At the r2SCAN ΔSCF on r2SCAN+rVV10 geometries level, a surface Ru atom (bonded to 9 Ru, and to Cl and Si of the adsorbate; level with the adsorbate-free surface's top heavy atom) beside reacted SiCl4 (split into Cl3Si (on Ru) and Cl (on Ru)) on bare Ru(0001) (coverage 0.99 per nm²) (remark: its lab check passed, but had no case like this; other products may be lower) shows a core-level Ru 3d5/2 binding energy (from the Fermi level, calibrated to one measured line) of 279.76 eV, a core-level Ru 3d5/2 binding-energy shift (relative to the substrate's own line) of -0.24 eV, an initial-state part of the Ru 3d5/2 shift (relative to the substrate's own line) of -0.20 eV and a final-state (screening) part of the Ru 3d5/2 shift (relative to the substrate's own line) of -0.04 eV.